First-principles data

crystal; symmetry; system; functional; lattice strain Δd/d_0 of the (0001) planes [%]
ordered Ge0.25Si0.75; R3m, rhombohedral; +2% isotropic strain within the (0001) plane; GGA-PBEsol; -0.839